## CaMg4Hf [P-6m2], Y atom occupying a Ca lattice site (Y_Ca), 25% Y doping
PBE results
lattice constant a: 5.960 Å
lattice constant c: 9.537 Å
mean distance from the doped site to its 16 nearest neighbours: 3.506 Å
change in volume per atom: -0.875 %